Calculated properties

Crystal & Method & Remark & D(0 K) [eV] \\
\hline
gas-phase dissociation Ir(allyl)(CO)2⁻ → Ir(CO)2⁻ + allyl & ωB97M-V//ωB97X-D3(BJ) & not checked against measurements; far from the other functionals & 2.28 \\